| Compound | Case | Method | Remark | Result |
|---|---|---|---|---|
| gaseous MnH2 | name: manganese dihydride | B2GP-PLYP-D3(BJ)//ωB97X-D3(BJ) | not checked against measurements; spin-contaminated | vertical electron affinity EA_v 0.04 eV; adiabatic electron affinity (AEA) 0.05 eV; first VDE of the corresponding monoanion 0.04 eV |
| gaseous GeI2 | name: diiodogermylene | B2GP-PLYP-D3(BJ)//ωB97X-D3(BJ) | not checked against measurements; probably a little low, as the bonds to iodine come out too short | vertical electron affinity EA_v 1.55 eV; first VDE of the corresponding monoanion 1.88 eV |